Computed values

r2SCAN molecular dynamics run on pristine tungsten (100) surface, one impact of a neutral 25 eV He atom, incident along the normal, on a line that passes 1.29 Å from W at the top and 1.64 Å from W at the top, slab at 0 K (remark: not checked against measurements; one trajectory, not a mean) finished: number of target bonds broken and not re-formed = 0.00
r2SCAN molecular dynamics run on HfO2(-111) (monoclinic, clean surface), one impact of a neutral 25 eV He atom, incident along the normal, aimed at a point 0.1 Å from the highest Hf atom, on a line that passes 1.69 Å from O at the top and 0.10 Å from Hf 0.9 Å below the top, slab at 0 K (remark: not checked against measurements; one trajectory, not a mean) finished: number of target bonds broken and not re-formed = 0.00
r2SCAN molecular dynamics run on rearranged form of amorphous Si3N4 with NH2 and NH, one impact of a neutral 50 eV Ar atom, incident along the normal, on a line that passes 1.12 Å from N 4.2 Å below the top and 0.41 Å from Si 5.2 Å below the top, slab at 0 K (remark: not checked against measurements; one trajectory, not a mean; a learned potential made the glass) finished: number of target bonds broken and not re-formed = 0.00
r2SCAN molecular dynamics run on pristine ruthenium (0001) surface, one impact of a neutral 5 eV H atom, normally incident on a substrate at 0 K, aimed 0.1 Å off the outermost ruthenium atom, along a line 0.10 Å from top-layer ruthenium and 1.48 Å from ruthenium 2.0 Å beneath the top (remark: not checked against measurements; one trajectory, not a mean; leaves out the loss to the electrons, which may be larger) finished: number of target bonds broken and not re-formed = 0.00
r2SCAN molecular dynamics run on rearranged form of amorphous SiO2 with F, one impact of a neutral 35 eV Ar atom, incident along the normal, on a line that passes 0.56 Å from F 1.4 Å below the top and 0.92 Å from Si 2.3 Å below the top, slab at 0 K (remark: not checked against measurements; one trajectory, not a mean; a learned potential made the glass) finished: number of the slab's bonds left broken (between the atoms that remain, after relaxing) = 4, number of new bonds in the slab (between the atoms that remain, after relaxing) = 5
r2SCAN molecular dynamics run on initially clean buckled-dimer Si(100)-p(2×2) with 13.5 F atoms added per nm², one impact of a neutral 25 eV Ar atom, incident along the normal, on a line that passes 0.72 Å from F 1.0 Å above the top and 1.81 Å from Si 0.2 Å below the top, slab at 0 K (remark: not checked against measurements; one trajectory, not a mean) finished: number of the slab's bonds left broken (between the atoms that remain, after relaxing) = 4, number of new bonds in the slab (between the atoms that remain, after relaxing) = 4
r2SCAN molecular dynamics run on pristine platinum (111) surface, one impact of a neutral 14.3 eV Xe atom, target at 0 K, bombarded at 45° to the normal, line of incidence 1.59 and 1.69 Å from two Pt atoms in the top surface plane (remark: not checked against measurements; one trajectory, not a mean) finished: number of target bonds broken and not re-formed = 0.00
r2SCAN molecular dynamics run on graphite(0001), one impact of a neutral 56 eV Ar atom, incident along the normal, aimed at a point 0.1 Å from the middle of the widest gap between the top atoms, on a line that passes 1.32 Å from C at the top and 1.36 Å from C at the top, slab at 0 K (remark: not checked against measurements; a longer run might end differently; the whole top sheet rose, which only so small a cell allows; one trajectory, not a mean) finished: number of target bonds broken and not re-formed = 0.00
r2SCAN molecular dynamics run on single-layer MoS2, one impact of a neutral 25 eV He atom, incident along the normal, on a line that passes 1.44 Å from S at the top and 1.89 Å from S at the top, slab at 0 K (remark: not checked against measurements; one trajectory, not a mean) finished: number of target bonds broken and not re-formed = 0.00
r2SCAN molecular dynamics run on Mo(110), with half a layer of O in threefold hollows (2×1), one impact of a neutral 25 eV Ar atom, incident along the normal, aimed at a point 0.1 Å from the highest Mo atom, on a line that passes 1.77 Å from O 1.1 Å above the top and 1.78 Å from O 1.1 Å above the top, slab at 0 K (remark: not checked against measurements; one trajectory, not a mean) finished: number of target bonds broken and not re-formed = 0.00